Calculated properties

formula & symmetry & theory & result \\
\hline
SrAlSbO5 & C2/c & r²SCAN & elastic constant (C11) 194 GPa; elastic constant (C12) 72.6 GPa; elastic constant (C13) 75.3 GPa; elastic constant (C22) 299 GPa; elastic constant (C23) 90.4 GPa; elastic constant (C33) 234 GPa \\
Mn2PdS4 & C2/m, No. 12 & r²SCAN & formation energy -0.72 eV/atom \\
ZrV3B4 & Pmm2, No. 25 & r²SCAN & interband ε2 (0.5 eV) 50; interband ε2 (0.75 eV) 43; interband ε2 (1 eV) 42; interband ε2 (1.25 eV) 34; interband ε2 (1.5 eV) 25; interband ε2 (2 eV) 20 \\
MnVF4 & P2_1/c, No. 14 & r2SCAN+U & magnetic moment 0.00 μB/atom \\
MgMnHfSe4 & Imma, No. 74 & r2SCAN shifted to the HSE06 gap & calculated onset above band gap 1.01 eV; onset of direct absorption at 10 per μm 2.36 eV; direct absorption at 589 nm 1.6 per μm; efficiency of an ideal solar cell 0.5 μm thick by direct absorption 12.1 % \\
ZrCuAuIn & F-43m, No. 216 & r²SCAN & permittivity at 633 nm (ε1) 4.6; permittivity at 633 nm (ε2) 15 \\
SrCoIn5 & P4/mmm, No. 123 & r²SCAN & field gradient Vzz (Sr) 1.27 ×10²¹ V/m²; field gradient's asymmetry (Sr) 0.00; quadrupole coupling size (Sr) 9.37 MHz; highest NQR line (Sr) 1.56 MHz; field gradient Vzz (Co) 0.08 ×10²¹ V/m²; field gradient's asymmetry (Co) 0.00 \\
SrCaSe2 & P4/mmm, No. 123 & r2SCAN+rVV10 & volume 28.2 Å³/atom \\